Relaxed structures from a DFT study of CH4 adsorbed on Ge(110), with one H on each top Ge atom

They can include metastable forms and reference structures, such as a clean host or a free molecule. Learned potentials proposed many of the starting structures, and made any amorphous part.

A slab (CGe60H28), relaxed in r2SCAN+rVV10 with the first 24 atoms held:
89
Lattice="11.9997 0 0 0 11.3135 0 0 0 27" pbc="T T F"
H 2 0.518 5
H 6 0.518 5
H 10 0.518 5
H 0 3.724 5
H 4 3.724 5
H 8 3.724 5
H 2 6.175 5
H 6 6.175 5
H 10 6.175 5
H 0 9.381 5
H 4 9.381 5
H 8 9.381 5
Ge 2 1.414 6.253
Ge 6 1.414 6.253
Ge 10 1.414 6.253
Ge 0 2.828 6.253
Ge 4 2.828 6.253
Ge 8 2.828 6.253
Ge 2 7.071 6.253
Ge 6 7.071 6.253
Ge 10 7.071 6.253
Ge 0 8.485 6.253
Ge 4 8.485 6.253
Ge 8 8.485 6.253
Ge 2 -0.001 8.233
Ge 6 0 8.233
Ge 10 0 8.233
Ge 0 4.243 8.233
Ge 4 4.243 8.233
Ge 8 4.243 8.233
Ge 2 5.656 8.233
Ge 6 5.656 8.233
Ge 10 5.656 8.233
Ge 0 9.9 8.232
Ge 4 9.9 8.232
Ge 8 9.9 8.233
Ge 2 1.414 10.225
Ge 6 1.414 10.225
Ge 10.001 1.414 10.226
Ge 0.001 2.83 10.226
Ge 3.999 2.831 10.226
Ge 8 2.829 10.225
Ge 2 7.07 10.224
Ge 6 7.07 10.225
Ge 10 7.07 10.225
Ge 0 8.485 10.223
Ge 4 8.485 10.223
Ge 8 8.486 10.225
Ge 6 -0.001 12.218
Ge 10.001 -0.001 12.218
Ge 0.003 4.245 12.221
Ge 3.998 4.245 12.22
Ge 8 4.242 12.218
Ge 2 5.664 12.223
Ge 6 5.656 12.219
Ge 10 5.656 12.219
Ge 0 9.898 12.215
Ge 4 9.898 12.215
Ge 8 9.9 12.218
Ge 2 11.312 12.217
Ge 2 1.427 14.191
Ge 6 1.429 14.19
Ge 10.001 1.429 14.19
Ge 0.001 2.812 14.191
Ge 3.999 2.812 14.191
Ge 8 2.812 14.19
Ge 2.001 7.094 14.199
Ge 6 7.086 14.19
Ge 10 7.086 14.19
Ge 4.004 8.474 14.19
Ge 8 8.47 14.191
Ge 11.997 8.474 14.191
H 2 0.528 15.444
H 5.999 0.533 15.444
H 10.001 0.533 15.444
H 0.002 3.707 15.446
H 3.999 3.707 15.446
H 8 3.708 15.443
H 2.001 6.187 15.443
H 5.999 6.191 15.444
H 10.002 6.191 15.445
H 4.019 9.382 15.434
H 8 9.366 15.444
H 11.982 9.382 15.435
H 2.006 9.243 17.224
H 1.127 7.79 17.747
H 2.904 7.804 17.755
C 2.009 8.404 17.917
H 2.002 8.777 18.939

A slab (CGe60H28), relaxed in r2SCAN+rVV10 with the first 24 atoms held:
89
Lattice="11.9997 0 0 0 11.3135 0 0 0 27" pbc="T T F"
H 2 0.518 5
H 6 0.518 5
H 10 0.518 5
H 0 3.724 5
H 4 3.724 5
H 8 3.724 5
H 2 6.175 5
H 6 6.175 5
H 10 6.175 5
H 0 9.381 5
H 4 9.381 5
H 8 9.381 5
Ge 2 1.414 6.253
Ge 6 1.414 6.253
Ge 10 1.414 6.253
Ge 0 2.828 6.253
Ge 4 2.828 6.253
Ge 8 2.828 6.253
Ge 2 7.071 6.253
Ge 6 7.071 6.253
Ge 10 7.071 6.253
Ge 0 8.485 6.253
Ge 4 8.485 6.253
Ge 8 8.485 6.253
Ge 0 4.244 8.232
Ge 4 4.243 8.233
Ge 8 4.244 8.232
Ge 2 5.656 8.233
Ge 6 5.656 8.233
Ge 10 5.656 8.233
Ge 0 9.9 8.233
Ge 4 9.9 8.233
Ge 8 9.9 8.233
Ge 2 11.312 8.233
Ge 6 11.312 8.233
Ge 10 11.312 8.232
Ge 2 1.413 10.225
Ge 6 1.413 10.225
Ge 10 1.413 10.224
Ge 0 2.828 10.223
Ge 4 2.829 10.225
Ge 8 2.828 10.223
Ge 1.999 7.07 10.226
Ge 6 7.07 10.225
Ge 10 7.07 10.225
Ge -0.001 8.487 10.226
Ge 4 8.486 10.225
Ge 8 8.487 10.226
Ge 9.999 0.006 12.221
Ge 0 4.241 12.217
Ge 4 4.243 12.219
Ge 8 4.241 12.216
Ge 1.999 5.656 12.218
Ge 6 5.656 12.218
Ge 10 5.655 12.218
Ge 4 9.899 12.219
Ge 8.002 9.901 12.22
Ge 11.997 9.901 12.22
Ge 2 11.312 12.219
Ge 6 11.312 12.219
Ge 2 1.429 14.191
Ge 6 1.429 14.19
Ge 9.999 1.434 14.197
Ge 0.002 2.815 14.191
Ge 4 2.813 14.191
Ge 7.997 2.816 14.19
Ge 1.999 7.085 14.19
Ge 6 7.085 14.19
Ge 10 7.083 14.191
Ge -0.001 8.469 14.191
Ge 4 8.469 14.19
Ge 8.001 8.469 14.191
H 1.999 0.533 15.445
H 6.001 0.533 15.444
H 9.999 0.524 15.439
H 0.015 3.722 15.436
H 4 3.709 15.444
H 7.984 3.724 15.434
H 1.999 6.189 15.444
H 6.001 6.189 15.444
H 9.999 6.186 15.444
H 4 9.365 15.444
H 8.001 9.364 15.445
H 11.998 9.364 15.445
H 9.996 3.396 17.194
H 9.055 2.006 17.776
H 10.83 1.97 17.849
C 9.95 2.603 17.938
H 9.918 3.044 18.933

A slab (CGe60H28), relaxed in r2SCAN+rVV10 with the first 24 atoms held:
89
Lattice="11.9997 0 0 0 11.3135 0 0 0 27" pbc="T T F"
H 2 0.518 5
H 6 0.518 5
H 10 0.518 5
H 0 3.724 5
H 4 3.724 5
H 8 3.724 5
H 2 6.175 5
H 6 6.175 5
H 10 6.175 5
H 0 9.381 5
H 4 9.381 5
H 8 9.381 5
Ge 2 1.414 6.253
Ge 6 1.414 6.253
Ge 10 1.414 6.253
Ge 0 2.828 6.253
Ge 4 2.828 6.253
Ge 8 2.828 6.253
Ge 2 7.071 6.253
Ge 6 7.071 6.253
Ge 10 7.071 6.253
Ge 0 8.485 6.253
Ge 4 8.485 6.253
Ge 8 8.485 6.253
Ge 10 -0.001 8.233
Ge 0 4.244 8.233
Ge 4 4.244 8.232
Ge 8 4.243 8.233
Ge 2 5.656 8.233
Ge 6 5.656 8.233
Ge 10 5.656 8.233
Ge 0 9.899 8.233
Ge 4 9.9 8.233
Ge 8 9.899 8.233
Ge 2 11.312 8.232
Ge 6 11.312 8.232
Ge 2 1.414 10.223
Ge 6 1.414 10.223
Ge 10 1.414 10.225
Ge 0 2.83 10.225
Ge 4 2.829 10.224
Ge 8 2.83 10.225
Ge 2.001 7.069 10.226
Ge 5.999 7.069 10.226
Ge 10 7.07 10.225
Ge 0 8.485 10.226
Ge 4 8.486 10.225
Ge 7.999 8.485 10.226
Ge 2 0.002 12.215
Ge 6 0.001 12.215
Ge 10 0 12.218
Ge 0 4.244 12.219
Ge 4 4.236 12.221
Ge 7.999 4.244 12.219
Ge 2.002 5.655 12.22
Ge 5.997 5.655 12.22
Ge 9.999 5.657 12.219
Ge 0 9.9 12.218
Ge 4 9.902 12.217
Ge 7.999 9.9 12.218
Ge 1.997 1.426 14.191
Ge 6.002 1.426 14.191
Ge 9.999 1.429 14.191
Ge 0 2.813 14.19
Ge 4 2.808 14.197
Ge 7.999 2.813 14.191
Ge 2.001 7.087 14.191
Ge 5.999 7.087 14.191
Ge 10 7.087 14.19
Ge 0 8.471 14.19
Ge 4 8.473 14.19
Ge 7.999 8.471 14.19
H 1.984 0.518 15.435
H 6.015 0.518 15.435
H 10 0.533 15.444
H 0.001 3.708 15.444
H 4.001 3.719 15.439
H 7.998 3.708 15.445
H 2.002 6.192 15.445
H 5.998 6.192 15.445
H 9.999 6.191 15.443
H 0.001 9.366 15.444
H 4 9.371 15.443
H 7.999 9.366 15.444
H 4.008 0.546 17.336
H 3.136 2.073 17.596
H 4.908 2.03 17.719
C 3.991 1.474 17.905
H 3.911 1.249 18.966

A slab (CGe60H28), relaxed in r2SCAN+rVV10 with the first 24 atoms held:
89
Lattice="11.9997 0 0 0 11.3135 0 0 0 27" pbc="T T F"
H 2 0.518 5
H 6 0.518 5
H 10 0.518 5
H 0 3.724 5
H 4 3.724 5
H 8 3.724 5
H 2 6.175 5
H 6 6.175 5
H 10 6.175 5
H 0 9.381 5
H 4 9.381 5
H 8 9.381 5
Ge 2 1.414 6.253
Ge 6 1.414 6.253
Ge 10 1.414 6.253
Ge 0 2.828 6.253
Ge 4 2.828 6.253
Ge 8 2.828 6.253
Ge 2 7.071 6.253
Ge 6 7.071 6.253
Ge 10 7.071 6.253
Ge 0 8.485 6.253
Ge 4 8.485 6.253
Ge 8 8.485 6.253
Ge 0 4.243 8.233
Ge 4 4.244 8.233
Ge 8 4.243 8.233
Ge 2 5.656 8.233
Ge 6 5.656 8.233
Ge 10 5.656 8.233
Ge 0 9.9 8.233
Ge 4 9.9 8.233
Ge 8 9.9 8.233
Ge 2 11.312 8.232
Ge 6 11.312 8.232
Ge 10 11.312 8.233
Ge 2 1.414 10.223
Ge 6 1.414 10.223
Ge 10 1.413 10.225
Ge 0 2.829 10.225
Ge 4 2.829 10.224
Ge 8 2.829 10.225
Ge 2.001 7.069 10.226
Ge 5.999 7.069 10.226
Ge 10 7.07 10.225
Ge 0 8.485 10.225
Ge 4 8.486 10.225
Ge 8 8.485 10.225
Ge 2 0.001 12.216
Ge 6 0.001 12.216
Ge 10 0 12.218
Ge 0 4.244 12.218
Ge 4 4.238 12.221
Ge 8 4.243 12.218
Ge 2.001 5.655 12.22
Ge 5.999 5.655 12.22
Ge 10 5.657 12.218
Ge 0 9.9 12.218
Ge 4 9.901 12.217
Ge 8 9.9 12.218
Ge 1.996 1.426 14.191
Ge 6.004 1.426 14.191
Ge 10 1.43 14.19
Ge 0 2.814 14.189
Ge 4 2.806 14.194
Ge 8 2.814 14.189
Ge 2 7.086 14.191
Ge 6 7.086 14.191
Ge 10 7.087 14.19
Ge 0 8.47 14.19
Ge 4 8.471 14.188
Ge 8 8.47 14.19
H 1.984 0.523 15.438
H 6.016 0.522 15.438
H 10 0.534 15.444
H 0 3.709 15.443
H 4 3.71 15.442
H 8 3.71 15.443
H 2.002 6.191 15.445
H 5.999 6.191 15.445
H 10 6.19 15.443
H 0.001 9.367 15.444
H 4 9.368 15.442
H 7.999 9.367 15.444
H 3.999 0.032 17.16
H 3.95 1.796 17.367
C 4.045 0.843 17.884
H 4.998 0.808 18.407
H 3.231 0.737 18.599
